DFT results

[r2SCAN with semicore states] amorphous In-Ga-Zn oxide (In:Ga:Zn = 4:2:3), In atom (bonded to 5 O at 2.09 to 2.35 Å), defect-free, quenched sample 2 (remark: such values missed their lab check, which had only other elements; a learned potential made the glass): QCC C_Q for In-115 = -191 MHz
[r²SCAN] amorphous oxide with a metal composition of In:Ga:Zn = 4:1:1, In atom (bonded to 6 O; 3.36 Å from the defect) at interstitial H (charge -1; as a hydroxyl; nearest metals Zn at 2.3 Å, Ga at 2.5 Å, In at 2.5 Å, Zn at 2.7 Å and Ga at 2.8 Å) (remark: such values missed their lab check, which had only other elements; a learned potential made the glass; it may ionize in a larger cell; metals trap two of the electrons, and in HSE06 such forms are almost never as stable as charge +1): QCC C_Q for In-115 = -173 MHz, EFG asymmetry parameter η = 0.83
[HSE06 on r2SCAN geometries] amorphous In-Ga-Zn oxide (In:Ga:Zn = 2:2:1), In atom (bonded to 5 O; 3.89 Å from the defect) at interstitial H (charge -1; as H on metal; nearest metals In at 1.8 Å, Ga at 1.9 Å, Zn at 3.3 Å, In at 3.4 Å and In at 3.4 Å) (remark: such values missed their lab check, which had only other elements; a learned potential made the glass; usually not the lowest form at this charge; includes a lasting rearrangement of the glass): QCC C_Q for In-115 = 161 MHz
[HSE06 on r2SCAN geometries] amorphous In-Zn-O with In:Zn = 2:1, In atom (bonded to 6 O; 3.61 Å from the defect) at interstitial H (charge +1; as a hydroxyl; nearest metals In at 2.6 Å, Zn at 2.6 Å, In at 2.7 Å, In at 3.1 Å and In at 3.2 Å) (remark: such values missed their lab check, which had only other elements; a learned potential made the glass; includes a lasting rearrangement of the glass): QCC C_Q for In-115 = 157 MHz
[HSE06 on r2SCAN geometries] amorphous In-Ga-Zn oxide (In:Ga:Zn = 1:3:2), In atom (bonded to 6 O at 2.10 to 2.40 Å), defect-free, quenched sample 3 (remark: such values missed their lab check, which had only other elements; a learned potential made the glass): QCC C_Q for In-115 = -186 MHz
[HSE06 on r2SCAN geometries] amorphous In-Zn oxide (In:Zn = 1:2), In atom (bonded to 6 O; 3.75 Å from the defect) at an O vacancy holding one H (charge -1; as H on metal; the missing O was bonded to 4 In; nearest metals In at 1.9 Å, In at 2.2 Å, In at 2.3 Å, In at 2.7 Å and Zn at 2.9 Å) (remark: such values missed their lab check, which had only other elements; a learned potential made the glass; it may ionize in a larger cell; metals trap two of the electrons, and in HSE06 such forms are almost never as stable as charge +1): QCC C_Q for In-115 = -93 MHz
[HSE06 on r2SCAN geometries] amorphous form of InGaZnO4, In atom (neighbours O at 2.07, 2.12, 2.13, 2.14 and 2.36 Å; nearest metal Zn at 3.20 Å; 2.57 Å from the defect) at an O vacancy (charge +2; the missing O was bonded to 1 In, 1 Ga and 1 Zn; nearest metals Zn at 2.3 Å, In at 2.6 Å, Ga at 2.7 Å, Zn at 3.2 Å and In at 3.4 Å) (remark: such values missed their lab check, which had only other elements; a learned potential made the glass): QCC C_Q for In-115 = -162 MHz, EFG asymmetry parameter η = 0.70
[LAK on r2SCAN geometries] amorphous oxide with a metal composition of In:Ga:Zn = 2:1:2, In atom (bonded to 5 O; 2.60 Å from the defect) at interstitial H (charge +1; as a hydroxyl; nearest metals In at 2.6 Å, Zn at 2.7 Å, In at 2.7 Å, In at 2.7 Å and In at 2.8 Å) (remark: such values missed their lab check, which had only other elements; a learned potential made the glass): QCC C_Q for In-115 = -153 MHz
[LAK on r2SCAN geometries] amorphous In-Ga-Zn oxide (In:Ga:Zn = 3:2:1), In atom (neighbours O at 2.07, 2.10, 2.11, 2.13 and 2.34 Å; nearest metal Zn at 2.94 Å; 2.56 Å from the defect) at interstitial H (charge +1; as a hydroxyl; nearest metals In at 2.6 Å, Ga at 2.6 Å, In at 2.8 Å, In at 3.1 Å and In at 3.1 Å) (remark: such values missed their lab check, which had only other elements; a learned potential made the glass; includes a lasting rearrangement of the glass): QCC C_Q for In-115 = 106 MHz, EFG asymmetry parameter η = 0.63
[r²SCAN] amorphous In-Ga-O with In:Ga = 3:1, In atom (bonded to 6 O at 2.09 to 2.48 Å), no defects, quench #4 (remark: such values missed their lab check, which had only other elements; a learned potential made the glass; the sign means little, as η is near 1): QCC C_Q for In-115 = 280 MHz, EFG asymmetry parameter η = 0.98
[HSE06 on r2SCAN geometries] amorphous oxide with a metal composition of In:Ga:Zn = 3:1:1, In atom (bonded to 6 O; 3.61 Å from the defect) at interstitial H (charge -1; as a hydroxyl; nearest metals In at 2.5 Å, Zn at 2.7 Å, In at 2.7 Å, In at 2.8 Å and Zn at 3.1 Å) (remark: such values missed their lab check, which had only other elements; a learned potential made the glass; it may ionize in a larger cell; metals trap two of the electrons, and in HSE06 such forms are almost never as stable as charge +1): QCC C_Q for In-115 = -141 MHz
[HSE06 on r2SCAN geometries] amorphous oxide with a metal composition of In:Ga:Zn = 1:3:6, In atom (bonded to 5 O; to 6 O without the defect; 2.43 Å from the defect) at an O vacancy (charge +2; the missing O was bonded to 1 In and 3 Zn; nearest metals Zn at 2.2 Å, In at 2.4 Å, Zn at 2.8 Å, Ga at 3.0 Å and Zn at 3.0 Å) (remark: such values missed their lab check, which had only other elements; a learned potential made the glass): QCC C_Q for In-115 = 157 MHz
[HSE06 on r2SCAN geometries] amorphous form of In2O3, In atom (with a share of the trapped electrons; neighbours O at 2.08, 2.11, 2.19 and 2.45 Å; nearest metal In at 2.73 Å; 3.54 Å from the defect) at interstitial H (charge -1; as a hydroxyl; nearest metals In at 2.6 Å, In at 2.7 Å, In at 2.8 Å, In at 2.9 Å and In at 3.0 Å) (remark: such values missed their lab check, which had only other elements; a learned potential made the glass; metals trap two of the electrons, and in HSE06 such forms are almost never as stable as charge +1; includes a lasting rearrangement of the glass): QCC C_Q for In-115 = -311 MHz, EFG asymmetry parameter η = 0.47
[HSE06 on r2SCAN geometries] amorphous oxide with a metal composition of In:Ga:Zn = 5:1:3, In atom (bonded to 5 O at 2.10 to 2.21 Å), no defects, quench #2 (remark: such values missed their lab check, which had only other elements; a learned potential made the glass): QCC C_Q for In-115 = -187 MHz
[LAK on r2SCAN geometries] amorphous oxide with a metal composition of In:Ga:Zn = 3:1:2, In atom (bonded to 5 O; 3.22 Å from the defect) at an O vacancy (charge 0; the missing O was bonded to 2 In and 2 Zn; nearest metals Zn at 1.7 Å, In at 2.0 Å, Zn at 2.3 Å, In at 2.5 Å and In at 3.2 Å) (remark: such values missed their lab check, which had only other elements; a learned potential made the glass; it may ionize in a larger cell): QCC C_Q for In-115 = -304 MHz
[r²SCAN] amorphous In-Zn-O with In:Zn = 5:1, In atom (bonded to 5 O; 2.84 Å from the defect) at interstitial H (charge -1; as a hydroxyl; nearest metals Zn at 2.5 Å, In at 2.6 Å, In at 2.8 Å, In at 2.9 Å and In at 2.9 Å) (remark: such values missed their lab check, which had only other elements; a learned potential made the glass; it may ionize in a larger cell; metals trap two of the electrons, and in HSE06 such forms are almost never as stable as charge +1; includes a lasting rearrangement of the glass; the sign means little, as η is near 1): QCC C_Q for In-115 = -327 MHz, EFG asymmetry parameter η = 0.96
[HSE06 on r2SCAN geometries] amorphous oxide with a metal composition of In:Ga:Zn = 5:1:6, In atom (bonded to 5 O at 2.03 to 2.32 Å), no defects, quench #2 (remark: such values missed their lab check, which had only other elements; a learned potential made the glass): QCC C_Q for In-115 = -261 MHz
[LAK on r2SCAN geometries] amorphous In-Zn oxide (In:Zn = 1:1), In atom (bonded to 5 O; 3.82 Å from the defect) at an O vacancy (charge +2; the missing O was bonded to 3 In and 2 Zn; nearest metals In at 2.0 Å, In at 2.4 Å, Zn at 2.5 Å, Zn at 2.7 Å and In at 2.7 Å) (remark: such values missed their lab check, which had only other elements; a learned potential made the glass): QCC C_Q for In-115 = -440 MHz
[r²SCAN] amorphous In-Ga-O with In:Ga = 1:2, In atom (with a share of the trapped electrons; neighbours O at 2.14, 2.24, 2.37, 2.41 and 2.47 Å; nearest metal In at 2.72 Å; 2.52 Å from the defect) at an O vacancy holding one H (charge -1; as H on metal; the missing O was bonded to 2 In and 2 Ga; nearest metals Ga at 1.9 Å, Ga at 2.4 Å, In at 2.5 Å, In at 2.6 Å and In at 2.7 Å) (remark: such values missed their lab check, which had only other elements; a learned potential made the glass; metals trap two of the electrons, and in HSE06 such forms are almost never as stable as charge +1): QCC C_Q for In-115 = -308 MHz, EFG asymmetry parameter η = 0.69
[r²SCAN] amorphous oxide with a metal composition of In:Ga:Zn = 1:1:4, In atom (bonded to 5 O at 1.99 to 2.41 Å), no defects, quench #3 (remark: such values missed their lab check, which had only other elements; a learned potential made the glass; the sign means little, as η is near 1): QCC C_Q for In-115 = 329 MHz, EFG asymmetry parameter η = 0.93
[r²SCAN] amorphous In-Ga-Zn oxide (In:Ga:Zn = 2:1:1), In atom (with a share of the trapped electrons; neighbours O at 2.11, 2.18, 2.26 and 2.40 Å; nearest metal In at 3.18 Å; 1.63 Å from the defect) at an O vacancy (charge 0; the missing O was bonded to 2 In and 1 Ga; nearest metals In at 1.6 Å, In at 1.8 Å, In at 2.7 Å, Ga at 2.8 Å and Ga at 3.4 Å) (remark: such values missed their lab check, which had only other elements; a learned potential made the glass): QCC C_Q for In-115 = -190 MHz, EFG asymmetry parameter η = 0.28
[r²SCAN] amorphous In-Ga-Zn oxide (In:Ga:Zn = 10:1:1), In atom (bonded to 5 O at 2.01 to 2.30 Å), defect-free, quenched sample 3 (remark: such values missed their lab check, which had only other elements; a learned potential made the glass): QCC C_Q for In-115 = -339 MHz, EFG asymmetry parameter η = 0.60